{"compound": "3C-silicon carbide", "system": "Ir_{Si}, 3C polytype, charge 0, spin 1/2, about Cs symmetry, nucleus: C with 3 Si at 1.87 to 1.91 Å and 1 Ir at 2.00 Å, 2.0 Å from the atom with the most spin", "method": "hybrid DFT (HSE06)", "remark": "probably depends on the cell's size", "A_iso(¹³C) [MHz]": 0.97, "¹³C anisotropic hyperfine parameter b (A∥ = a + 2b) [MHz]": 5.87, "Voronoi spin population of the atom [electrons]": 0.061, "s contribution to the site's PAW-sphere spin magnetisation [electrons]": 0.001, "PAW-sphere p spin population of the atom [electrons]": 0.024}
{"compound": "diamond (carbon)", "system": "B_{C}-Cᵢ pair, charge 0, spin 1/2, about Cs symmetry, nucleus: C with 4 C at 1.35 to 1.54 Å, 1.35 Å from the atom with the most spin", "method": "r2SCAN on HSE06 geometries", "remark": "in a test radical the isotropic part was over 25% off the all-electron value", "A_iso(¹³C) [MHz]": -26.4, "¹³C anisotropic hyperfine parameter b (A∥ = a + 2b) [MHz]": 2.09}